B-type Ho$_2$Si$_2$O$_7$; HSE06 hybrid DFT (remark: 4f levels left out); theoretical smallest direct gap 6.62 eV
orthorhombic WZr$_3$N$_6$ (space group Cmc2$_1$); GW (G0W0 from r2SCAN); theoretical smallest direct gap 2.88 eV; Z factor at the valence band edge 0.76; Z$_{CBM}$ 0.79; theoretical electronic band gap E$_g$ with SOC included 2.56 eV; theoretical lowest direct energy gap with spin–orbit effects 2.87 eV